r2SCAN+rVV10//rev-vdW-DF2 gives the reaction Ru(acac)3* + O* → Ru(CH3C(O)CHC(CH2)O)(acac)2* + OH* on Ru(0001) precovered with 5.0 O per nm² (1.59 nm² cell, acac: acetylacetonate) (remark: the same calculation in rev-vdW-DF2 missed its lab check on clean surfaces' barriers; the clean surface's cell may differ in width) a transition-state energy relative to that on the clean surface, both referenced to the gas phase of 1.02 eV.